Simulation summary

crystal & space group & functional & ρ_calc [g/cc] & average nearest-neighbour interatomic distance [Å] & unit-cell parameter a [Å] & lattice parameter b [Å] & lattice parameter c [Å] & angle between the a and c axes of the conventional cell [deg] \\
\hline
In6TeSeF14 & Cm & rev-vdW-DF2 & 4.003 & 2.196 & 16.62 & 6.919 & 11.63 & 133.9 \\